DFT results

Task: estimate the LDA result for a 5-layer stack of BN in Ab Ca Ab Bc Cb stacking (site order: bottom to top, uppercase = anion) (remark: not checked against measurements).
Answer: valence-band maximum (VBM) vs. vacuum above the slab -5.887 eV and conduction-band minimum (CBM) measured from the upper-surface vacuum level -1.965 eV

Q: What does r²SCAN give for a single H substituting for one O in amorphous In–Zn oxide of composition In:Zn = 1:3 (mean of the values at the individual sites) (remark: a learned potential made the glass; not checked against measurements; the RPA puts such levels lower in energy; some of its traps are shallow in r2SCAN, and may ionise in a larger cell)?
A: The (+1/−1) defect level below the bottom of the conduction band is -1.21 eV and the CTL (+1/-1) depth from the CBM, including any downhill hop at each charge is -1.26 eV.

Q: What does r2SCAN+rVV10 give for a P4mm KNbO3(001) slab between two SrO-terminated SrMoO3(001) electrodes held at the same potential (17 cation planes thick, ending in NbO2, cubic perovskite SrMoO3 strained to fit the film, abrupt single-domain model, at the interface that the polarization points toward) (remark: not checked against measurements)?
A: The N_contacts/A for Nb(film)–O(electrode) is 6.3 per nm², the minimum distance between Nb in the film and O in the electrode is 2.07 Å, the mean contact distance d(Nb_film–O_electrode) is 2.07 Å, the N_contacts/A for O(film)–Sr(electrode) is 25.4 per nm², the minimum distance between O in the film and Sr in the electrode is 2.71 Å and the mean contact distance d(O_film–Sr_electrode) is 2.71 Å.

Q: What does r²SCAN give for an O atom (bonded to 1 In and 2 Zn; 3.92 Å from the defect) at an O vacancy (charge 0; the missing O was bonded to 2 In and 1 Zn; nearest metals Zn at 1.6 Å, In at 1.9 Å, In at 2.5 Å, Ga at 3.0 Å and Ga at 3.5 Å) in a-InGaZnO4 (low density, 4.75 g/cc) (remark: not checked against measurements; a learned potential made the glass; with the core hole its sign may differ)?
A: The initial-state O 1s binding energy relative to the average for oxygen in the defect-free film is -0.14 eV and the initial-state O 1s core-level shift (CLS) from the same atom's binding energy in the pristine structure is -0.31 eV.

Task: estimate the ωB97M(2)//PBE0-D3(BJ) result for the gas-phase reaction BH3 + HF → BH2F + H2.
Answer: enthalpy of reaction at 298 K -135.4 kJ mol⁻¹

Task: estimate the PBEsol result for tetragonal ZrO2 in P42/nmc with Sc at 6.25% of the cation sites, compensating O vacancies at 1.56% and non-compensating O vacancies at 1.56% of the O sites (zero stress, one Zr30Sc2O62 special quasirandom structure (SQS)) (remark: the same calculation in r2SCAN+rVV10 missed its lab check).
Answer: orientationally averaged static dielectric constant, clamped cell 46.5, smallest principal component of the clamped static dielectric tensor 21.6, second-largest principal static permittivity at constant strain 56.3 and maximum principal static dielectric constant, strain-clamped 61.6

Task: estimate the ωB97X-D3(BJ) result for the reactant complex (RC) for the ligand-exchange reaction Rh(CH2CHCH2)3 + AlH(CH3)2 → RhH(CH2CHCH2)2 + Al(CH2CHCH2)(CH3)2 in the gas phase (2S+1 = 1).
Answer: Rh-C bond length (bond that breaks during the reaction) 2.17 Å, Mayer bond index of the Rh-C bond that the reaction cleaves 1.78, Al-H bond length (bond that breaks during the reaction) 1.61 Å, Mayer bond index of the Al-H bond that the reaction cleaves 0.93, separation of the rhodium and hydrogen atoms between which the reaction forms a bond 3.44 Å and Mayer bond index of the Rh-H bond that the reaction creates 0.03

Task: estimate the r2SCAN-D4//ωB97X-D3(BJ) result for gaseous WOF2 (name: difluorooxotungsten).
Answer: S–T gap E_triplet − E_singlet (without ZPVE) 0.13 eV